DFT results

Q: What does revPBE give for Pb2HfNbO6 (P4mm) (at p = 9 GPa) (remark: doubtful: it includes the strain energy of another functional's geometry)?
A: The enthalpy relative to the P4/mmm structure is 5.70 meV/atom.

Q: What does LDA give for Mg2ZrTiO6 (P4/mmm) (at 5 GPa, started as Cmmm) (remark: doubtful: it includes the strain energy of another functional's geometry)?
A: The enthalpy relative to the P4/mmm structure is -0.010 meV/atom.

Task: estimate the PBE result for Pb2ZrTiO6 (P4mm) (at p = 2.5 GPa) (remark: doubtful: it includes the strain energy of another functional's geometry).
Answer: enthalpy relative to the P4/mmm structure -30.48 meV/atom